compound	system	method	remark	solute segregation energy to the energetically preferred site from a substitutional site in bulk NiAl (negative if bound) [eV]
W substituting for Ni at the Σ5 (310)[001] symmetric tilt grain boundary in CsCl-type NiAl	one solute atom per 0.78 nm²	GGA-PBEsol	not checked against measurements	-1.34